First-principles data

We ran PET-OMat-S (machine-learned potential) on CaMgLa4Se2S4 in Pm, #6 and found that its volume is 25.0 Å³ per atom.

When Ta2Mo2C3 in C2/m, #12 is calculated with DFT (PBEsol), the volume is 11.7 Å³ per atom.

When Hf3TiCrN4 in Cm, #8 is calculated with SevenNet-l3i5 (machine-learned potential), the volume is 11.9 Å³ per atom.

When SrLaNiO4 in I4mm, #107 is calculated with DFT (r2SCAN), the volume is 12.9 Å³ per atom.

When Ge3C5 in Cm, #8 is calculated with GFN1-xTB (tight binding), the volume is 10.5 Å³ per atom.

When NbAu5 in P2/m is calculated with optPBE-vdW, the volume is 18.3 Å³ per atom.

We ran DFT (PBEsol) on Nb2Al3 in C2/m and found that its volume is 16.3 Å³ per atom.

We ran DFT (r2SCAN) on In5AlAs4P2 in P1, #1 and found that its volume is 26.5 Å³ per atom.